Compound	Symmetry	System	Functional	Result
Ni2Sn2Tb	P2_1/m	-	a learned potential, at 300 K with vibrations, on a structure that the potential relaxed and DFT didn't	MLIP atomic volume at 300 K with phonon contributions 19.06 Å³/atom
CaCs2H6Sn	Amm2	-	r2SCAN	volume 20 Å³/atom
CaGaZn	P-6m2	wavelength: 574, thickness: 10	PBEsol	smallest principal plasma frequency ħω_p 4.19 eV; reflectance (574 nm) 62 %; localized surface plasmon resonance quality factor −ε1/ε2 at 574 nm 0.82; CIE L* 82; a* 2; b* component in CIE L*a*b* color space 15
TlBiTi2O6	R3m	-	HSE06	calculated Eg 2.4 eV
Cd2NaSbTe	P-3m1	-	r2SCAN with spin-orbit coupling	r2SCAN spin splitting at the valence band maximum 0.000 meV; αR (VBM, r2SCAN) 0.00 eV Å; r2SCAN spin splitting at the conduction band minimum 0.000 meV; αR (CBM, r2SCAN) 0.00 eV Å; r2SCAN VBM valley splitting 0.000 meV
KBiP2S6	Pc	-	r2SCAN+rVV10	volumetric mass density 3.55 g/cm3; energy relative to competing phases 22 meV/atom; E_coh 3.52 eV/atom
BaSi2 (barium disilicide)	P6/mmm	-	r2SCAN	magnetic moment per atom 0.0 μB per atom
AlLiMgO3	C2/m	-	HSE06	enthalpy of formation -2.8 eV/atom
Li2O6SnTe	R3	-	HSE06	enthalpy of formation -1.6 eV/atom
MgPd2Sn	P6_3/mmc	-	r2SCAN	magnetic moment per atom 0.0 μB per atom
N3SiV	Cc	-	r2SCAN	volumetric mass density 2.97 g/cm3; energy relative to competing phases 266 meV/atom; E_coh 5.62 eV/atom
Cs4SeTe3Zr	R3c	-	r2SCAN+rVV10	volumetric mass density 4.37 g/cm3; energy relative to competing phases -13 meV/atom; E_coh 3.52 eV/atom
P3Te2Zr4	P-3m1	-	r2SCAN+rVV10	maximum plasma frequency over all directions 4.30 eV; ħω_p,max − ħω_p,min 2.91 eV
CaGa3Li	R-3m	-	r2SCAN	calculated Eg 0.0 eV
NaBrO2 (sodium bromite)	P2_1/c	-	r2SCAN	enthalpy of formation -0.6 eV/atom
NaSrLaI6	P-31c	temperature: 300	Boltzmann equation in PET-MAD, on a structure that the potential relaxed and DFT didn't	average lattice thermal conductivity at 300 K from the Boltzmann transport equation with a machine-learned potential 0.40 W/(m·K); largest eigenvalue of the κl tensor at 300 K (MLIP + BTE) 0.41 W/(m·K); LTC in the most thermally resistive direction at 300 K from the phonon Boltzmann equation with MLIP force constants 0.40 W/(m·K); max/min LTC anisotropy at 300 K (MLIP-BTE) 1.03; orientation-averaged phonon thermal conductivity at 300 K excluding phonon-isotope scattering (BTE with MLIP force constants) 0.40 W/(m·K); MLIP-predicted mean relative line width of the phonon modes at 300 K from the Peierls-Boltzmann equation 6.5 %